Calculations on rhombohedral Cs₂F₆HgZn in R3̄m with r²SCAN+rVV10 yield a density of 6.08 g/cm³, an energy above competing phases of 20 meV/atom and a cohesive energy of 3.47 eV/atom.